First-principles data

1. fcc Ir [Fm-3m], Al migration by the vacancy mechanism, path: the lowest for long-range travel, on Ir's site, paired with a vacancy of Ir: RPBE migration barrier Em 2.25 eV
2. hydroxylated m-ZrO₂(1̄11) surface (4.5 bridging OH/nm²), reaction C5H7O2* + H* → Hacac at a full inhibitor layer of acetylacetone (enol) (bound by Hacac + OH* → C5H7O2* + H2O; 3.0 per nm²), 1.33 nm² surface unit cell: r2SCAN+rVV10 (remark: this method missed its lab check on layers' densities and losses) reaction energy after desorption of the gaseous product 2.38 eV